DFT results

cubic Cr3Ge [Fm-3m], (111) biaxial strain, ε = -0.5% by DFT (r2SCAN) -> mean in-plane stress, positive in tension -1.115 GPa
triclinic C6H14P4O4Te2 [P-1], (001) biaxial strain, ε = +2.4% by PET-MAD-S 1.6+D3(BJ) (machine-learned potential) -> mean in-plane stress, positive in tension 0.363 GPa
tetragonal Sc3CoAg2 [P4/mmm], (001) biaxial strain, ε = +0.75% by DFT-PBEsol -> mean in-plane stress, positive in tension 0.854 GPa
tetragonal YbScRh2Te2 [P-4m2], (001) biaxial strain, ε = -1% by DFT-PBEsol -> mean in-plane stress, positive in tension -1.970 GPa
cubic Ru2FeAl [Fm-3m], +1.6% (110) biaxial strain, out-of-plane dimension fixed by DFT (r2SCAN) (remark: not the ground state) -> mean in-plane stress, positive in tension 8.189 GPa
cubic MnRhCoSi [F-43m], (001) biaxial strain, ε = -1% by DFT (r2SCAN) -> mean in-plane stress, positive in tension -2.924 GPa
tetragonal FePt2Zn [P4/mmm], (001) biaxial strain, ε = +2.4% by SOGGA -> mean in-plane stress, positive in tension 5.700 GPa
zircon-type ScVO4, +3% (110) biaxial strain, out-of-plane dimension fixed by DFT-PBEsol -> mean in-plane stress, positive in tension 9.582 GPa